Simulation summary

* protolysis of Ti(CH$_{3}$CH(CH$_{3}$)O)4 by CH$_{3}$OH in the gas phase, giving Ti(CH$_{3}$CH(CH$_{3}$)O)3(CH$_{3}$O) and CH$_{3}$CH(CH$_{3}$)OH: transition-state theory with Eckart tunneling on ωB97M-V//ωB97X-D3(BJ) (remark: this method missed its lab check on rates) log10 of the reaction probability per collision (100 °C, high-pressure limit) -7.0, log10 of the reaction probability per collision (200 °C, high-pressure limit) -6.8, log10 of the reaction probability per collision (300 °C, high-pressure limit) -6.6, log10 of the reaction probability per collision (400 °C, high-pressure limit) -6.5
* Ru in Fm$\bar{3}$m, no. 225, in shear on (001) along [100], other stresses relaxed: DFT-r2SCAN (remark: past the first instability in r2SCAN) shortest Ru-Ru distance (among the unstrained crystal's neighbours, at the highest stress) 2.51 Å, longest Ru-Ru distance (among the unstrained crystal's neighbours, at the highest stress) 3.07 Å
* ZrC in Fm$\bar{3}$m, no. 225, Sn in solid solution, rich limits set by the pure elements or spontaneous vacancies, ignoring other compounds: DFT-r2SCAN (remark: this method missed its lab check; this route is in doubt) equilibrium activation energy of diffusion by Zr vacancies, from its most stable site (Zr-rich) 10.67 eV, equilibrium activation energy of diffusion by Zr vacancies, from its most stable site (C-rich) 9.39 eV
* the gas-phase ligand exchange SiH2I2 + SiF4 → SiHFI2 + SiHF3: transition-state theory with Eckart tunneling on PW6B95-D3(BJ)//ωB97X-D3(BJ) (remark: not checked against measurements) log10 of the rate constant in cm³ molecule⁻¹ s⁻¹ (100 °C, high-pressure limit) -37.6, log10 of the rate constant in cm³ molecule⁻¹ s⁻¹ (200 °C, high-pressure limit) -32.7, log10 of the rate constant in cm³ molecule⁻¹ s⁻¹ (300 °C, high-pressure limit) -29.5, log10 of the rate constant in cm³ molecule⁻¹ s⁻¹ (400 °C, high-pressure limit) -27.2
* amorphous mixed oxide of indium, gallium and zinc in the atomic proportions 5:1:6, O atom (of a hydroxyl; neighbours In at 2.24 Å (which has 6 O), In at 2.28 Å (6 O), In at 2.34 Å (6 O); H at 0.996 Å; 1.0 Å from the defect) at interstitial H (charge +1; as a hydroxyl; nearest metals Zn at 2.4 Å, In at 2.5 Å, In at 2.6 Å, In at 2.7 Å and In at 3.0 Å): LAK with a full core hole on r2SCAN geometries (remark: such values missed their lab check; a learned potential made the glass; the structure isn't a minimum in HSE06) shift of the onset of the O K-edge absorption (relative to the same atom without the defect) 1.96 eV, shift of the centroid of the O K-edge absorption (relative to the same atom without the defect) 1.26 eV
* Hf on Ga's site near the interface of amorphous HfO2 on amorphous InGaZnO4, 2.9 Å into the amorphous InGaZnO4 from interface 1, at a site bonded to 4 O: DFT-HSE06 (remark: one site in one model; shallow levels aren't counted) stable charge across the gap of amorphous InGaZnO4 1 e
* rutile (TiO$_{2}$), rhenium substituting for titanium, net spin 1 μB at charge +2 and 2 μB at charge +1, in a metastable form at charge +1: HISS (remark: depends on the cell's size; such values missed their lab check) relaxation energy (charge +2, from the geometry of charge +1) 1.00 eV, Huang Rhys factor (charge +2, from the geometry of charge +1) 20, effective phonon energy (charge +2, along the +2/+1 configuration coordinate) 44 meV, relaxation energy (charge +1, from the geometry of charge +2) 0.96 eV, Huang Rhys factor (charge +1, from the geometry of charge +2) 20, effective phonon energy (charge +1, along the +2/+1 configuration coordinate) 42 meV
* LaCl$_{3}$ bulk in P63/m, etch reaction LaCl3(s) + 2 H2(g) → LaH2Cl(g) + 2 HCl(g): RPBE//r2SCAN+rVV10 (remark: only r2SCAN+rVV10 has a lab check's verdict) overall reaction energy per atom removed 6.17 eV
* FeNi in P4/mmm, cleavage on the (001) plane, L10 structure, cut between atomic planes 1.77 Å apart, with Ni outermost on one side and Fe on the other: DFT-PBEsol largest atomic magnetic moment (at a rigid opening of 0.15 Å) 2.58 μB, largest atomic magnetic moment (at a rigid opening of 0.3 Å) 2.63 μB, largest atomic magnetic moment (at a rigid opening of 0.45 Å) 2.67 μB, largest atomic magnetic moment (at a rigid opening of 0.6 Å) 2.70 μB, largest atomic magnetic moment (at a rigid opening of 0.8 Å) 2.74 μB, largest atomic magnetic moment (at a rigid opening of 1.05 Å) 2.76 μB
* zinc-blende InAs in F-43m, Ni on In's site, neutral, 3 unpaired electrons, 1e20 defects/cm³: r2SCAN + T-matrix and Boltzmann transport (remark: this method missed its lab check; leaves out scattering by the defect's spin or reorientation; the change in the bonds probably reaches beyond the atoms calculated; the host's gap nearly or wholly closes in this functional) lattice thermal conductivity at 300 K (free paths limited by boundaries to 20 nm) 2.80 W/(m K), lattice thermal conductivity at 300 K (free paths limited by boundaries to 100 nm) 5.72 W/(m K), lattice thermal conductivity at 300 K (free paths limited by boundaries to 1000 nm) 11.1 W/(m K)
* Ge(100)-(2×1), with one F on each dimer atom, etch step (*Ge)2GeF2 + Br(g) → (*Ge)GeBrF2 + *Ge• (Br• breaking the Ge-Ge back bond; once the site has reacted with 1 F2), 1.28 nm² cell: r2SCAN+rVV10 (remark: not checked against measurements; without the halogen atom's spin-orbit coupling) reaction energy (from the separated reactants to the product, at the best site found) -1.43 eV
* cubic Y2O3 in Ia-3, vacancy of O next to a vacancy of Y, charge -2, spin 1/2, on the Y site with 6 O at a mean 2.28 Å, about C1 symmetry, nucleus: O with 4 Y at 2.28 to 2.30 Å, 4.58 Å from the atom with the most spin: r2SCAN on HSE06 geometries quadrupole coupling eQVzz/h of ¹⁷O -1.11 MHz, net spin on the atom (in its Voronoi cell) 0.038 electrons